Calculations on ZnReN2 (No. 194) with PET-MAD-S 1.6 (machine-learned potential) (remark: doubtful: it relaxed to a cell whose proportions differ from the given one's by over 8%) yield a C44 of 69.92 GPa, a ν (Hill average) of 0.304, a polycrystalline longitudinal sound velocity of 5.901 km s⁻¹, a S-wave velocity of the polycrystalline material of 3.131 km s⁻¹ and a Debye temperature ΘD from the average sound velocity of 488.3 K. Calculations on In4Al2P5Sb (No. 6) with PET-OMAD-S (machine-learned potential) yield a Hill shear modulus of 29.54 GPa and a Young's modulus (Voigt–Reuss–Hill average) of 76.86 GPa. Calculations on Al3PAs2 (No. 36) with PET-OMat-S (machine-learned potential) yield a Hill shear modulus of 42.25 GPa, a Young's modulus (Voigt–Reuss–Hill average) of 105.9 GPa, a ν (Hill average) of 0.253, a Vickers hardness HV from an empirical formula of 6.379 GPa, a polycrystalline longitudinal sound velocity of 6.310 km s⁻¹ and a S-wave velocity of the polycrystalline material of 3.629 km s⁻¹. Calculations on a 2D form of HfSnS2Se2 (-2% uniaxial strain in its plane, at right angles to a shortest lattice vector) with hybrid DFT (HSE06) (remark: doubtful) yield an ionization potential (IP) of 6.6 eV. With GLLB-SC, we obtain for W2Mo2S3Se5 (No. 156) (-2% biaxial strain in the (0001) plane) an electron effective mass of 0.51 mₑ. With DFT (r2SCAN), we obtain for ThOs2Si2 (I4/mmm) (+1.5% uniaxial strain along [001]) a V/N of 18 Å³/atom. With r²SCAN+SOC, we obtain for WCrGe2Si2 (No. 38) (remark: doubtful) a DOS within ~0.2 eV of EF of 0.098 states/eV per atom. With DFT-PBEsol, we obtain for In2GaScN4 (No. 82) (+2.4% biaxial strain in the (100) plane, other dimensions held) a theoretical smallest direct gap of 1.396 eV.